Computed values

Q: What does Stillinger-Weber (force field) give for orthorhombic CdHg<sub>2</sub>SeTe<sub>2</sub> (Imm2) (at 3 GPa)?
A: The lowest Γ-point phonon frequency excluding acoustic modes (imaginary reported as negative) is 46.98 cm-1.

Q: What does PBEsol give for orthorhombic barium zincate (Cmcm) (at 5 GPa)?
A: The lowest Γ-point phonon frequency excluding acoustic modes (imaginary reported as negative) is 82.58 cm-1, the directionally averaged lattice thermal conductivity κ<sub>L</sub> at 300 K is 5.738 W m⁻¹ K⁻¹ and the average lattice thermal conductivity of the isotopically pure crystal at 300 K is 5.780 W m⁻¹ K⁻¹.

Q: What does PBEsol give for tetragonal AlGa<sub>3</sub>N<sub>4</sub> (I-42m) (-4.5% uniaxial strain along [001], other dimensions held)?
A: The lowest Γ-point phonon frequency excluding acoustic modes (imaginary reported as negative) is 207.3 cm-1.

Task: estimate the LDA result for tetragonal Al<sub>2</sub>PtTi (P4/mmm).
Answer: lowest Γ-point phonon frequency excluding acoustic modes (imaginary reported as negative) 135.0 cm-1